Simulation summary

Within r2SCAN+rVV10, a single Sb atom adsorbed on Cu(100) (remark: this method missed its lab check on barriers) is found to have a lowest hopping diffusion barrier of 0.694 eV and an exchange diffusion barrier with a surface atom of 1.000 eV.